crystal & symmetry & theory & BSE absorption cross-section at the first N K-edge peak [Mb] \\
\hline
(NO)(CO$_2$)(BF$_4$) & #2 & the Bethe-Salpeter equation for an X-ray absorption spectrum (on r²SCAN's bands) & 16.46 \\
(NF$_3$)(CF$_4$) & #160 & the Bethe-Salpeter equation for an X-ray absorption spectrum (on r²SCAN's bands) & 24.67 \\
Mo(PO$_4$)N & #85 & the Bethe-Salpeter equation for an X-ray absorption spectrum (on r²SCAN's bands) & 7.63 \\